DFT results

trigonal CaOs₂O₆ [P3̄1m]
functional: r²SCAN
largest atomic moment: 1.24 μB
magnetisation: 0.00 T
lead of parallel spins over the best other order: -187 meV per magnetic atom